{"formula": "monoclinic HfO2", "sg": "P21/c", "case": "interstitial H next to interstitial N, net spin 0 μB at charge +2 and 1 μB at charge +1, in a metastable form at charge +2", "xc": "DFT (r2SCAN)", "remark": "a lower electronic state was found; one charge is never the lowest (negative U); one vibration describes it poorly; the host also self-traps holes; such barriers missed their lab check, and real ones can be far lower", "classical capture barrier from the configuration-coordinate curves (hole capture at charge +1) [eV]": 0.16}
{"formula": "wurtzite gallium(III) nitride", "case": "point defect Pd_Ga, net spin moment: 3 μB for charge 0, 2 μB for charge -1", "xc": "DFT (r2SCAN)", "remark": "from an extrapolated curve; such barriers missed their lab check, and real ones can be far lower", "classical capture barrier from the configuration-coordinate curves (electron capture at charge 0) [eV]": 0.04}
{"formula": "InGaZnO4", "sg": "P2/m", "case": "Re on Ga's site, with its cations ordered, net spin 1 μB at charge +3 and 2 μB at charge +2", "xc": "HISS", "remark": "such barriers missed their lab check, and real ones can be far lower", "classical capture barrier from the configuration-coordinate curves (electron capture at charge +3) [eV]": 0.46, "Marcus capture barrier (electron capture at charge +3) [eV]": 0.49, "Marcus capture barrier (hole capture at charge +2) [eV]": 0.02}
{"formula": "monoclinic zirconium dioxide", "case": "point defect Os_Zr, net spin moment: 1 μB for charge -1, 0 μB for charge -2", "xc": "DFT (r2SCAN)", "remark": "the carrier changes its orbital on the way; the host also self-traps holes; from an extrapolated curve; such barriers missed their lab check, and real ones can be far lower", "classical capture barrier from the configuration-coordinate curves (hole capture at charge -2) [eV]": 1.97}
{"formula": "α-Al2O3", "sg": "R-3c", "case": "interstitial Rh, net spin 1 μB at charge +2 and 2 μB at charge +1", "xc": "DD-r2SCAN", "remark": "from an extrapolated curve; such barriers missed their lab check, and real ones can be far lower", "classical capture barrier from the configuration-coordinate curves (hole capture at charge +1) [eV]": 1.83}
{"formula": "beta-Ga2O3", "sg": "C2/m", "case": "N on O's site, on the O site with 3 Ga neighbours at a mean 1.87 Å, net spin 1 μB at charge 0 and 0 μB at charge -1, in a metastable form at charge -1", "xc": "DFT (r2SCAN)", "remark": "such barriers missed their lab check, and real ones can be far lower", "classical capture barrier from the configuration-coordinate curves (electron capture at charge 0) [eV]": 0.01, "Marcus capture barrier (electron capture at charge 0) [eV]": 0.01}
{"formula": "diamond cubic silicon", "case": "point defect Ca_i, net spin moment: 0 μB for charge +2, 1 μB for charge +1", "xc": "hybrid DFT (HSE06)", "remark": "from an extrapolated curve; such barriers missed their lab check, and real ones can be far lower", "classical capture barrier from the configuration-coordinate curves (electron capture at charge +2) [eV]": 0.82}
{"formula": "4H-silicon carbide", "case": "point defect Au_Si, h configuration on the Si sublattice, M(q = +1) = 2 μ_B, M(q = 0) = 3 μ_B", "xc": "HISS", "remark": "such barriers missed their lab check, and real ones can be far lower", "classical capture barrier from the configuration-coordinate curves (hole capture at charge 0) [eV]": 0.14, "Marcus capture barrier (hole capture at charge 0) [eV]": 0.12}
{"formula": "α-quartz SiO2", "sg": "P3221", "case": "Sc on Si's site, net spin 2 μB at charge +1 and 1 μB at charge 0, in a metastable form at charge +1", "xc": "DD-r2SCAN", "remark": "the same atoms are lower as another defect; from an extrapolated curve; such barriers missed their lab check, and real ones can be far lower", "classical capture barrier from the configuration-coordinate curves (hole capture at charge 0) [eV]": 0.07}
{"formula": "diamond-cubic germanium", "case": "Sn_Ge–H_i, total magnetization (μB): 0 for q = +1, 1 for q = 0, metastable minimum for q = 0", "xc": "HISS", "remark": "one charge is never the lowest (negative U); the pair isn't bound at some charges; from an extrapolated curve; such barriers missed their lab check, and real ones can be far lower", "classical capture barrier from the configuration-coordinate curves (electron capture at charge +1) [eV]": 0.04, "Marcus capture barrier (electron capture at charge +1) [eV]": 0.03}
{"formula": "beta-silicon nitride", "sg": "P63/m, hexagonal", "case": "point defect Os_Si, total magnetization (μB): 1 for q = -1, 0 for q = -2, metastable minimum for q = -2", "xc": "DFT (r2SCAN)", "remark": "one charge is never the lowest (negative U); a lower electronic state was found; such barriers missed their lab check, and real ones can be far lower", "classical capture barrier from the configuration-coordinate curves (electron capture at charge -1) [eV]": 0.03, "Marcus capture barrier (electron capture at charge -1) [eV]": 0.02}
{"formula": "bixbyite In2O3", "sg": "Ia-3", "case": "interstitial O, net spin 1 μB at charge -1 and 0 μB at charge -2", "xc": "DD-r2SCAN", "remark": "one charge is never the lowest (negative U); such barriers missed their lab check, and real ones can be far lower", "classical capture barrier from the configuration-coordinate curves (electron capture at charge -1) [eV]": 0.05, "Marcus capture barrier (electron capture at charge -1) [eV]": 0.03}
{"formula": "zinc-blende Si0.5Ge0.5", "sg": "F-43m, cubic", "case": "point defect Cd_Si, ordered-alloy cell, N↑ − N↓ equivalent to 1 μB with defect charge -1 and 0 μB with defect charge -2", "xc": "DFT (r2SCAN)", "remark": "less sure for a partly filled level; the carrier changes its orbital on the way; from an extrapolated curve; such barriers missed their lab check, and real ones can be far lower", "classical capture barrier from the configuration-coordinate curves (hole capture at charge -2) [eV]": 1.07}